First-principles data

Q: What does rigid-ion Morse (force field) give for β-quartz GeO2?
A: The ΔE relative to P3221 is 0.40 meV/atom.

Task: estimate the DFT-LDA result for cubic Se [Pm-3m, No. 221] (remark: doubtful: it includes the strain energy of another functional's geometry).
Answer: ΔE relative to P3221 36.80 meV/atom